Simulation summary

The Hᵢ-F_O complex in alpha-quartz SiO₂ (charge -1, spin 1/2, about C1 symmetry, nucleus: O with 2 Si at 1.61 to 1.65 Å, 1.65 Å from the atom with the most spin) was studied in r2SCAN on HSE06 geometries (remark: this charge is never the stable one), where its nuclear quadrupole coupling constant of ¹⁷O equals -5.64 MHz and its net unpaired spin inside the atomic Voronoi polyhedron equals 0.014 electrons.